DFT results

According to HSE06, Ba<sub>2</sub>AgInO<sub>4</sub> [P4/mmm] has a calculated band gap of 2.48 eV.
At the r²SCAN+rVV10 level, potassium hexabromoselenate(IV) [Fm-3m] shows an energy above hull of 8 meV/atom, a cohesive energy of 2.50 eV/atom and a density of 3.81 g/cm³.
According to r2SCAN, V<sub>5</sub>Si [Cmmm] has an interband ε2 (0.5 eV) of 82, an interband ε2 (0.75 eV) of 68, an interband ε2 (1 eV) of 48, an interband ε2 (1.25 eV) of 31, an interband ε2 (1.5 eV) of 26 and an interband ε2 (2 eV) of 23.
According to r2SCAN, Sc5NiTe2 [Pbam] has a states at the Fermi level per eV per atom of its element (Sc 3d) of 1.04, a states at the Fermi level per eV per atom of its element (Ni 3d) of 0.41, a states at the Fermi level per eV per atom of its element (Te 5s) of 0.007 and a states at the Fermi level per eV per atom of its element (Te 5p) of 0.067.
At the r2SCAN level, NiIr<sub>3</sub> [I4/mmm] shows a field gradient Vzz (Ni) of -1.81 ×10²¹ V/m², a field gradient's asymmetry (Ni) of 0.00, a quadrupole coupling size (Ni) of 7.09 MHz and a highest NQR line (Ni) of 3.54 MHz.
According to r2SCAN, SrB4Se7 [Pmn21] has a bulk modulus of 55 GPa.
According to r²SCAN+U, Ba<sub>3</sub>Fe<sub>2</sub>InO<sub>9</sub> [P-3m1] has a calculated band gap of 0.00 eV.
According to r2SCAN, Ca<sub>3</sub>AgSi<sub>3</sub> [C2/m] has a resistivity times mean free path along worst axis of 185 ×10⁻¹⁶ Ω m².
According to r²SCAN+rVV10, Li<sub>2</sub>TlReCl<sub>8</sub> [P-1] has a hole mass (along c) of 0.23 m_e and a hole mass (at 17° from [1−10]) of 6.3 m_e.
At the r2SCAN level, strontium tetrafluoroborate [C2/m] shows a mean Bader charge (Sr) of 1.80 e, a mean Bader charge (B) of 2.52 e and a mean Bader charge (F) of -0.85 e.
According to r2SCAN, Fe<sub>4</sub>Rh<sub>5</sub>Pt [P4/mmm] has a nearest neighbours (Fe–Rh) of 2.51 Å and a nearest neighbours (Rh–Pt) of 2.79 Å.
According to r²SCAN shifted to the HSE06 gap, Ba<sub>2</sub>ZnAmO<sub>6</sub> [Fm-3m] has a direct absorption at 589 nm of 0.00 per μm and an efficiency of an ideal solar cell 0.5 μm thick by direct absorption of 7.7 %.
At the r²SCAN+rVV10 level, Sr<sub>4</sub>PbSe<sub>5</sub> [I4/m] shows an electron mass (along c) of 0.087 m_e.
At the r2SCAN level, Sc<sub>5</sub>HfN<sub>5</sub> [C2/m] shows a mean Bader charge (Sc) of 1.65 e, a mean Bader charge (Hf) of 2.22 e and a mean Bader charge (N) of -1.97 e.
At the r2SCAN level, LiTlZrF<sub>6</sub> [P-31c] shows a hole mass (in the ab plane) of 3.0 m_e and a hole mass (along c) of 1.0 m_e.
At the r²SCAN+rVV10 level, La<sub>2</sub>GeBr<sub>2</sub> [P-3m1] shows an energy above hull of 0.0 meV/atom, a cohesive energy of 4.83 eV/atom and a density of 5.09 g/cm³.
At the r2SCAN level, zinc orthosilicate [Pnma] (remark: elastically unstable) shows an elastic constant (C11) of 193 GPa, an elastic constant (C12) of 113 GPa, an elastic constant (C13) of 93.5 GPa, an elastic constant (C22) of 247 GPa, an elastic constant (C23) of 105 GPa and an elastic constant (C33) of 312 GPa.
According to r2SCAN, YCuGeSe<sub>3</sub> [Cmcm] has an electron mass within layers of 0.63 m_e, an electron density of states mass of 0.74 m_e, an effective density of conduction states at 300 K of 1.6e+19 per cm³, a distance to the next conduction band of 0.52 eV, a hole mass of 0.86 m_e and a hole mass within layers of 0.58 m_e.
According to r2SCAN, Ba<sub>4</sub>Pt<sub>2</sub>In<sub>3</sub> [C2/m] has an electrons per atom (filled shells, In 5p) of 2.6 and a band centre from the Fermi level (filled shells, In 5p) of -2.05 eV.
According to r2SCAN, Ti3Co2Au [P4/mmm] has a net moment of 0.43 μB/atom.
According to r2SCAN, Eu3ZnNb2O9 [P-3m1] has a volume of 12.8 Å³/atom.
According to r2SCAN, CuGa<sub>5</sub> [P2<sub>1</sub>/m] has a permittivity at 633 nm (ε1) of -13 and a permittivity at 633 nm (ε2) of 34.
At the r2SCAN level, Cu<sub>2</sub>MnSn<sub>3</sub>S<sub>8</sub> [R-3m] shows a net moment of 0.00 μB/atom.
At the r2SCAN level, Li<sub>2</sub>CeSbS<sub>4</sub> [Imma] shows an effective density of valence states at 300 K of 1.4e+21 per cm³, a distance to the next valence band of its spin of 0.00 eV and a distance to the valence top of the other spin of 1.01 eV.